Calculated properties

| formula | symmetry | system | theory | remark | result |
|---|---|---|---|---|---|
| TeSe2 | P-3m1 | - | Boltzmann equation in r²SCAN+rVV10 | - | mean relative phonon linewidth at 300 K (BTE, r2SCAN) 8.32 % |
| ZnMnCr₄S₈ | F4̄3m, No. 216 | temperature: 300 | Boltzmann equation in r²SCAN | - | mean relative phonon linewidth at 300 K (BTE, r2SCAN) 0.61 %; Wigner coherence term as a fraction of the total lattice thermal conductivity at 300 K (r2SCAN, Boltzmann transport) 1.54 % |
| Ba₃CrO₆ | Cmc2₁, No. 36 | - | Boltzmann equation in r²SCAN | - | mean relative phonon linewidth at 300 K (BTE, r2SCAN) 16.93 % |
| CsAg₃Te₃ | Pm3̄n, No. 223 | - | Boltzmann equation in r²SCAN | - | mean relative phonon linewidth at 300 K (BTE, r2SCAN) 24.29 % |
| uklonskovite (NaMg(SO₄)F·2H₂O) | - | - | Boltzmann equation in r²SCAN | - | mean relative phonon linewidth at 300 K (BTE, r2SCAN) 8.81 % |
| Tl₂Te₃ | C2/c, No. 15 | - | Boltzmann equation in r²SCAN | - | mean relative phonon linewidth at 300 K (BTE, r2SCAN) 17.70 % |
| Bi3AsTe6 | R3m | - | Boltzmann equation in r²SCAN+rVV10 | relaxed again to a volume 8% larger than its try's | mean relative phonon linewidth at 300 K (BTE, r2SCAN) 24.11 % |
| Ti₉SnO₂₀ | C2/m, No. 12 | - | Boltzmann equation in r²SCAN | - | mean relative phonon linewidth at 300 K (BTE, r2SCAN) 15.97 % |
| La₂Zn₂O₅ | Pnma, No. 62 | - | Boltzmann equation in r²SCAN | - | mean relative phonon linewidth at 300 K (BTE, r2SCAN) 9.93 % |
| As₂Te₂Se | R3̄m, No. 166 | - | Boltzmann equation in r²SCAN+D4 | - | mean relative phonon linewidth at 300 K (BTE, r2SCAN) 15.72 % |
| TlICl₄ | Fddd, No. 70 | - | Boltzmann equation in r²SCAN | - | mean relative phonon linewidth at 300 K (BTE, r2SCAN) 22.47 % |
| SnV₂O₆ | P4₂/mnm, No. 136 | temperature: 300, grain: 20 | Boltzmann equation in r²SCAN | - | mean relative phonon linewidth at 300 K (BTE, r2SCAN) 3.45 %; Wigner coherence term as a fraction of the total lattice thermal conductivity at 300 K (r2SCAN, Boltzmann transport) 12.55 % |